Computed values

## Hg2ZnCd7S4Se6 (Cm)
DFT (r2SCAN) results
calculated band gap: 0.64 eV

## SrAlSiH, (11-20) film, about 8 Å thick
DFT (r2SCAN) results
electron affinity: 3.45 eV